Computed values

DFT (PBEsol) gives the Fe-Co-Pd-Ni compound Fe₃CoPdNi [P4mm] a density of states within about 0.2 eV of the Fermi energy of 1.085 states/eV per atom, a spin polarization near the Fermi level of -70.87 % and a maximum local spin moment of 2.844 Bohr magnetons.

OFR2 gives the Ag-Al compound Ag₂Al [Cmcm] a cell volume per atom of 16 Å³/atom.

MVS gives Ti₂Si₂O₇ [C2/m] (at the lattice parameters of Sc₂Si₂O₇) a maximum local spin moment of 0.894 Bohr magnetons.

PET-OMat-S (machine-learned potential) predicts that HfRuNi4 [F-43m] has a polycrystalline P-wave velocity of 5.381 km s⁻¹, a polycrystalline transverse sound velocity of 2.902 km s⁻¹ and a Debye temperature from elastic constants of 413.8 K.

DFT (PBEsol) gives the Rh-Au-Cu compound RhAuCu₄ [Pmmm] ((001) plane strained biaxially by -3%) a density of states within about 0.2 eV of the Fermi energy of 0.684 states/eV per atom, an E_strain of 12.28 meV atom⁻¹ and a ⟨σ∥⟩ (tension positive) of -4.912 GPa.

r2SCAN+rVV10 gives Zr₃Se₂Te₄ [P3̄m1] a cell volume per atom of 29 Å³/atom.

r2SCAN+D3(BJ) gives C₄F₁₂O₅Sb₂ [C2/c] (at 3 GPa) (remark: without LO-TO splitting) a highest optical phonon frequency at Γ of 1664 cm^-1.

evGW0@PBEsol gives C₁₀H₄Cl₂N₂S [P1̄] (at 6 GPa) a computed minimum vertical band gap of 2.461 eV.